DFT results

NiWO(PO4)2 [Pnma] was studied in r2SCAN+U, where its V/N equals 13 Å³/atom.

Within DFT-PBEsol, Ra8Hg4Sn3Bi [Pm-3m] is found to have a V/N of 39 Å³/atom.

Mg7Mn3V3O13 [R3] was studied in DFT-HSE06, where its calculated direct band gap equals 2.44 eV.

Within the bands' velocities (r2SCAN, with PBEsol's spin-orbit correction), TaMo3 [P4/mmm] (spin-orbit: if heavy) is found to have a plasma energy ħω_p calculated with r2SCAN, including any SOC shift of 7.24 eV.

Within Boltzmann equation in PET-MAD, on a structure that the potential relaxed and DFT didn't, hafnium triselenide [P2_1/m] (temperature: 300) is found to have a proportion of lattice thermal conductivity due to interband phonon tunnelling at 300 K (Boltzmann transport, machine-learned interatomic potential) of 2.76 %, a relative contribution of four-phonon processes to the scattering of heat-carrying modes at 300 K, from the Boltzmann transport equation with a machine-learned potential of 11.2 %, a MFP below which phonons contribute 50% of κ_lat at 300 K (ML potential, BTE) of 36.2 nm, a κ_L along a at 300 K (MLIP, BTE) of 3.40 W m⁻¹ K⁻¹, a κ_lat along the b axis at 300 K from the phonon Boltzmann equation with a machine-learned potential of 7.06 W m⁻¹ K⁻¹ and a lattice thermal conductivity along the c axis at 300 K (BTE, MLIP) of 0.41 W m⁻¹ K⁻¹.

Within DFT-r2SCAN, Ca3SbBO3 [P6_3/mmc] is found to have a calculated density of 3.43 g/cc, an energy relative to the most stable decomposition products of -42 meV atom⁻¹ and an atomisation energy per atom of 5.54 eV/atom.

Ba6IrAu [R3] was studied in r2SCAN with the coupling to phonons, where its linear specific heat coefficient at the r2SCAN level equals 9.61 mJ/(mol K²).

Within DFT-HSE06, MgGaSiAs3 [P222_1] is found to have a calculated direct band gap of 1.81 eV.

TiNi8Ga3 [P2/m] was studied in a learned potential, at 300 K with vibrations, on a structure that the potential relaxed and DFT didn't, where its finite-temperature volume V at 300 K (MLIP, vibrations included) equals 11.72 Å³/atom.

K3Na3Sc2In4O12 [P-3m1] was studied in DFT-r2SCAN, where its magnetization M equals 0.0 μ_B/atom.

Within r2SCAN+DMFT at 600 K with a fixed double counting, paramagnetic, with an assumed rate for phonons, TaFe2Ru9Ga6 [P-31m] (double counting: fixed, bands: r2scan, kelvin: 600) is found to have a DMFT resistivity at 600 K of 154 μΩ·cm.

Within DFT-r2SCAN, NiCrO2 [P2_1/m] (wavelength: 633, thickness: 10) is found to have a reflectance (633 nm) of 23 %, a −ε′/ε″ (633 nm) of 0.00, a CIE L* of 58, a redness (a*) of 0.00, a colour coordinate b* of -8 and a CIE 1976 a,b chroma of 8.

Within r2SCAN+rVV10, a (01-12)-oriented surface of Sn3SbAs2 [P-3m1] is found to have a WF of 4.4 eV.

Within DFT-r2SCAN, Li2BC5 [Cmcm] is found to have a calculated density of 2.28 g/cc, an energy relative to the most stable decomposition products of 36 meV atom⁻¹, an atomisation energy per atom of 6.08 eV/atom and a density of states at the Fermi energy of 0.12 per eV per atom.

Ba2ZnF6 [I4/mmm] was studied in DFT-r2SCAN, where its V/N equals 15 Å³/atom.

The (110) surface of Ba4ZnGa12Ge4P6 [I-43m] was studied in DFT-r2SCAN, where its surface formation energy equals 0.8 J/m².